Zr5Pb2B8 (P-3m1, no. 164) | DFT (r2SCAN) | heat of formation -0.8 eV/atom
CaMgSi (P4/nmm) | vdW-DF-cx | heat of formation -0.5 eV/atom